Simulation summary

Q: What does r2SCAN meta-GGA give for Al at the symmetric tilt GB in hcp Ru with boundary plane (10-13) and tilt axis [1-210] (sitting substitutionally on Ru positions, solute excess counted as 2.25 solute atoms per nm²)?
A: The shortest Al-Ru distance is 2.51 Å, the Bader charge of the Al solute is 2.02 e and the expansion normal to the boundary, relative to the clean one is 0.00 Å.